Computed values

Task: estimate the hybrid DFT (HSE06) result for Se on the Te site in monoclinic As2Te3 (on the 4i site with 3 As neighbours at a mean 2.80 Å) (remark: this charge state isn't settled).
Answer: r_min(Se–As), charge state q = 0 2.49 Å and off-center displacement of Se (charge state 0) 0.25 Å